DFT results

Within DFT-r2SCAN, Sr on the B site (SrB) in c-boron phosphide is found to have a Bader charge of the Sr atom in charge state +1 of 1.21 e, a Bader charge of the Sr atom in charge state 0 of 1.21 e and a Bader charge of the Sr atom in charge state -1 of 1.21 e.
Sr on Si's site in Si2CN4 (Aea2) was studied in DFT-r2SCAN (remark: this charge state isn't settled), where its Bader charge of the Sr atom in charge state +4 equals 1.68 e, its Bader charge of the Sr atom in charge state +2 equals 1.63 e and its Bader charge of the Sr atom in charge state -2 equals 1.60 e.